Computed values

compound & case & functional & remark & longitudinal wave velocity along the c axis at constant electric displacement [km s⁻¹] \\
\hline
w-GaN:Gd with Gd at 8.33% of cation sites & stress-free, one quasi-random Ga44Gd4N48 cell & r2SCAN meta-GGA & not checked against measurements & 7.33 \\
wurtzite AlN co-doped with Mg (16.7% of cation sites) and Zr (16.7% of cation sites) & (0001) film at 0% biaxial strain, one quasi-random Al32Mg8Zr8N48 cell & r²SCAN+rVV10 & not checked against measurements & 8.72 \\
wurtzite GaN co-doped with Ca (8.33% of cation sites) and Zr (8.33% of cation sites) & (0001) film at 0% biaxial strain, one quasi-random Ga40Ca4Zr4N48 cell & r²SCAN+rVV10 & not checked against measurements & 7.34 \\
w-AlN:Y with Y at 16.7% of cation sites & (0001) film at +1% biaxial strain, one quasi-random Al40Y8N48 cell & DFT-LDA & not checked against measurements & 8.99 \\
wurtzite ZnO co-doped with Li (4.17% of cation sites) and B (4.17% of cation sites) & stress-free, one quasi-random Zn44Li2B2O48 cell & DFT-LDA & not checked against measurements & 6.60 \\
w-AlN:La with La at 8.33% of cation sites & (0001) film at +3% biaxial strain, one quasi-random Al44La4N48 cell & r²SCAN+rVV10 & not checked against measurements & 9.28 \\
wurtzite AlN co-doped with Zn (25% of cation sites) and Si (25% of cation sites) & stress-free, one quasi-random Al24Zn12Si12N48 cell & r2SCAN meta-GGA & - & 10.03 \\
wurtzite GaN co-doped with Mg (25% of cation sites) and Zr (25% of cation sites) & stress-free, one quasi-random Ga24Mg12Zr12N48 cell & r2SCAN meta-GGA & not checked against measurements & 6.62 \\
wurtzite AlN co-doped with Sr (4.17% of cation sites) and Sn (4.17% of cation sites) & stress-free, one quasi-random Al44Sr2Sn2N48 cell & r2SCAN meta-GGA & - & 10.11 \\
w-AlN:Lu with Lu at 16.7% of cation sites & (0001) film at +1% biaxial strain, one quasi-random Al40Lu8N48 cell & DFT (PBEsol) & not checked against measurements & 7.79 \\
w-GaN:Sc with Sc at 16.7% of cation sites & (0001) film at +2% biaxial strain, one quasi-random Ga40Sc8N48 cell & DFT-LDA & not checked against measurements & 7.24 \\
w-Al$_{0.67}$Sc$_{0.33}$N:Y with Y at 8.33% of cation sites & (0001) film at +3% biaxial strain, one quasi-random Al28Sc16Y4N48 cell & DFT-LDA & not checked against measurements & 7.74 \\
wurtzite AlN co-doped with Ca (16.7% of cation sites) and Hf (16.7% of cation sites) & (0001) film at +2% biaxial strain, one quasi-random Al32Ca8Hf8N48 cell & r²SCAN+rVV10 & not checked against measurements & 7.09 \\
wurtzite ZnO with Li on 16.7% of the cation sites and Y on 16.7% of the cation sites & stress-free, one quasi-random Zn32Li8Y8O48 cell & DFT-LDA & not checked against measurements & 5.95 \\
w-GaN:In with In at 50% of cation sites & stress-free, one quasi-random Ga24In24N48 cell & DFT (PBEsol) & not checked against measurements; the gap is narrow, which makes responses unsure & 6.63 \\
wurtzite GaN & stress-free & HSE06 hybrid DFT & not checked against measurements & 8.17 \\
w-AlN:Sc with Sc at 50% of cation sites & (0001) film at -2% biaxial strain, one quasi-random Al24Sc24N48 cell & r2SCAN meta-GGA & not checked against measurements & 8.13 \\
wurtzite AlN co-doped with Mg (16.7% of cation sites) and Hf (16.7% of cation sites) & (0001) film at +1% biaxial strain, one quasi-random Al32Mg8Hf8N48 cell & DFT-LDA & not checked against measurements & 7.36 \\
wurtzite Al$_{0.75}$Sc$_{0.25}$N co-doped with Ca (2.08% of cation sites) and Si (2.08% of cation sites) & stress-free, one quasi-random Al34Sc12SiCaN48 cell & HSE06 hybrid DFT & - & 9.36 \\
wurtzite AlN with B on 4.17% of the cation sites & (0001) film at -1% biaxial strain, one quasi-random Al46B2N48 cell & DFT (PBEsol) & not checked against measurements & 11.15 \\
wurtzite GaN with B on 4.17% of the cation sites & (0001) film at 0% biaxial strain, one quasi-random Ga46B2N48 cell & r2SCAN meta-GGA & not checked against measurements & 8.25 \\
cation-deficient wurtzite Al$_{0.67}$Sc$_{0.33}$N with 2.08% of cation sites vacant to compensate Ti on 6.25% of cation sites & stress-free, one quasi-random Al28Sc16Ti3N48 cell & HSE06 hybrid DFT & - & 8.06 \\
w-GaN:In with In at 16.7% of cation sites & (0001) film at +1% biaxial strain, one quasi-random Ga40In8N48 cell & r2SCAN meta-GGA & not checked against measurements & 7.48 \\
wurtzite GaN co-doped with Mg (25% of cation sites) and Mo (8.33% of cation sites) & stress-free, one quasi-random Ga32Mg12Mo4N48 cell & r2SCAN meta-GGA & not checked against measurements; the gap is narrow, which makes responses unsure & 7.37 \\
wurtzite GaN co-doped with Zn (16.7% of cation sites) and Ti (16.7% of cation sites) & (0001) film at +2% biaxial strain, one quasi-random Ga32Zn8Ti8N48 cell & DFT-LDA & not checked against measurements & 7.21 \\
wurtzite Ga$_{0.75}$Sc$_{0.25}$N doped with O (12.5% of anion sites), charge-compensated by cation vacancies (4.17% of cation sites) & stress-free, one quasi-random Ga34Sc12N42O6 cell & DFT (PBEsol) & not checked against measurements & 6.91 \\
wurtzite GaN co-doped with Mg (16.7% of cation sites) and Nb (8.33% of cation sites) & stress-free, one quasi-random Ga36Mg8Nb4N48 cell & HSE06 hybrid DFT & not checked against measurements & 7.63 \\
w-AlN:(Be,O) with Be substituting 8.33% of cations and O substituting 8.33% of anions & stress-free, one quasi-random Al44Be4N44O4 cell & DFT-LDA & - & 10.95 \\
w-ZnS:Mg with Mg at 8.33% of cation sites & stress-free, one quasi-random Zn44Mg4S48 cell & r2SCAN meta-GGA & not checked against measurements & 6.08 \\
w-AlN:Sc with Sc at 37.5% of cation sites & stress-free, one quasi-random Al30Sc18N48 cell & DFT-LDA & - & 8.25 \\
wurtzite AlN co-doped with Mg (12.5% of cation sites) and Si (12.5% of cation sites) & stress-free, one quasi-random Al36Mg6Si6N48 cell & r2SCAN meta-GGA & - & 10.81 \\
wurtzite GaN doped with Sc (50% of all cation sites), with the dopants restricted to alternating c-planes & stress-free, Ga24Sc24N48 cell & r²SCAN+rVV10 & not checked against measurements & 7.03 \\